Simulation summary

Compound & System & Method & Remark & Result \\
\hline
the reaction BH2OC(CF3)(CHC(CF3)(O))* → hfac* + BH2* on Rh(100) & hfac: hexafluoroacetylacetonate & RPBE//rev-vdW-DF2 & a lower, chelated state may have been missed & transition-state energy relative to the adsorbed reactant 0.66 eV \\
the reaction N2O* → NO* + N* on Ru(0001) precovered with 1.9 (Cp) per nm² & 1.59 nm² cell & rev-vdW-DF2 & this method missed its lab check on clean surfaces' barriers & transition-state energy relative to the adsorbed reactant 0.14 eV; reverse barrier height, E$_b$,rev, from products at infinite separation on the surface 2.16 eV; transition-state energy referenced to the vapour-phase reactant -1.36 eV \\
Ir(cyclo[C(CH$_2$)CHCHCHCH])(a) → Ir(a) + cyclo[C(CH$_2$)CHCHCHCH](a) on the Ir(211) facet precovered by O at 3.7 per nm² & in-plane cell area 1.09 nm² & RPBE//rev-vdW-DF2 & the barrier may be far too high, as the path may not begin at the reactant's lowest pose; the layer rearranges into a higher form than its reference, and a lower one may exist; DFT didn't follow the whole path & transition-state energy relative to the adsorbed reactant 2.16 eV; reverse barrier height, E$_b$,rev, from products at infinite separation on the surface 1.21 eV \\
reaction Ru(Me-amd)2(CO)2* → Ru(Me-amd)2(CO)* + CO* on Al-terminated RuAl(100) precovered with 1.9 Me-amd per nm² & 1.61 nm² cell, Me-amd: N,N'-dimethylacetamidinate & RPBE//rev-vdW-DF2 & DFT didn't follow the whole path; the reactant is unbound in this method, so this means little & transition-state energy relative to the adsorbed reactant 1.17 eV \\